DFT results

compound; symmetry; system; theory; remark; isotropic ²⁷Al hyperfine coupling a [MHz]; axial ²⁷Al hyperfine coupling b (A∥ = a + 2b) [MHz]
2H-AlN; -; Mg–Be defect pair (MgAl–BeAl), charge 0, spin 1, about C1 symmetry, nucleus: Al with 4 N at 1.87 to 1.92 Å, 3.79 Å from the atom with the most spin; r²SCAN on HSE06 geometries; the isotropic part lacks core polarization; -13.3; 0.89
alpha-Al2O3; R-3c; Ca on Al's site next to Ca on Al's site, charge -1, spin 1/2, about C1 symmetry, nucleus: Al with 6 O at 1.84 to 1.99 Å, 1.85 Å from the atom with the most spin; r²SCAN on HSE06 geometries; the isotropic part lacks core polarization; -12.4; 0.87